According to PBEsol ΔSCF on r2SCAN+rVV10 geometries, an F atom (in F4Mo; bonded to Mo, and to Hf of the surface) of reacted MoF6 (split into F4Mo (on Hf and O) and 2 × F (on Hf)) on clean (001) face of HfO2 in the monoclinic phase (adsorbate coverage of 0.95 per nm²) (remark: its lab check passed, but had no case like this; the surface is metastable, as it has a lower form; other products may be lower) has a F 1s BE (vs. E_vac of the adsorbate-free surface, one-point calibration to experiment) of 691.36 eV.
At the r2SCAN on HSE06 geometries level, a substitutional tantalum impurity at the hafnium site in ordered Hf0.5Zr0.5O2 (Pc) (polar orthorhombic phase, Hf and Zr in alternate (001) planes, charge 0, spin 1/2, about C1 symmetry, nucleus: O with 1 Ta at 2.12 Å, 2 Zr at 2.15 to 2.25 Å and 1 Hf at 2.25 Å, 2.12 Å from the atom with the most spin) (remark: in a test radical the isotropic part was over 25% off the all-electron value) shows a ¹⁷O A_iso of -2.54 MHz and a ¹⁷O anisotropic HFCC A_aniso (A∥ = A_iso + 2A_aniso) of -3.33 MHz.
According to LAK on r2SCAN geometries, an O atom (bonded to 4 In; 2.51 Å from the defect) at interstitial H (charge -1; as H on metal; nearest metals In at 1.9 Å, In at 2.0 Å, In at 2.8 Å, In at 3.3 Å and In at 3.6 Å) in amorphous In2O3 (remark: such values missed their lab check; a learned potential made the glass; usually not the lowest form at this charge) has a ¹⁷O quadrupolar coupling constant C_Q of 2.77 MHz.
According to HSE06+D3(BJ) + transition-state theory with a kT/h prefactor, a twofold-coordinated O with a dangling bond (bonded to two Hf) near the a-HfO2/monolayer-WS2 interface (1.5 Å into the amorphous HfO2 from interface 2, total charge 0, reaction: O-H → bare O + H on a nearby anion) (remark: one path at one site in one model; not checked against measurements) has a log10 of the ZPE-corrected forward rate constant in s⁻¹ at 125 °C of 8.3 and a log10 of the ZPE-corrected forward rate constant in s⁻¹ at 400 °C of 10.4.
According to r2SCAN+rVV10, a substrate-free ZrO2 film with a thickness of 6 cation layers, cut parallel to the (111) plane of the polar Pca21 crystal (polar axis along c, 1×2 supercell (92 Å²) with 2 OH⁻ adsorbed on the positive surface and 2 H⁺ on the negative surface, 2 Y substituting for Zr and 1 oxygen vacancy, dopants in the outermost cation layer of the negative polar surface) (remark: not checked against measurements; includes a lasting rearrangement of the host; sensitive to the arrangement of H) has a doping-induced change in the vacuum level difference (positive polar surface minus negative polar surface) of 0.40 eV.
According to PBEsol ΔSCF on r2SCAN+rVV10 geometries, an N atom (in C2H6N; bonded to 2 C, and to 2 Ga of the surface) of the adsorbed product of the step Hf(NMe2)4 → Hf(NMe2)3* + NMe2* on bare β-Ga2O3(010) (coverage 0.73 per nm²) (remark: not checked against measurements; the surface is metastable, as it has a lower form; the product may have lower forms) has a N 1s binding energy shift relative to N bonded to 2 C and one Hf in gas-phase TDMAH of 1.91 eV.
At the GGA-PBEsol level, V at the Mo(110)/TiN(111) coincidence interface with Ti-terminated TiN (0.98 nm² of interface per solute atom, surface cell ratio 14:13, relative rotation 0.8°, residual TiN strain 0.2% / -2.7%) (remark: not checked against measurements; an idealized interface, with no sites tried inside the TiN) shows a segregation energy at the most stable site, relative to a substitutional site in bulk Mo (negative = favorable segregation) of 0.06 eV.
According to PBEsol on rescaled r2SCAN geometries, a single H atom inserted into amorphous TaC (zero-point energy omitted, average of the model structures) (remark: not checked against measurements; the glass itself settled at a site, which makes this unsure; a learned potential made the glass) has a solution energy E_s per dissolved atom at the energetically preferred site, from H2 gas of -0.52 eV.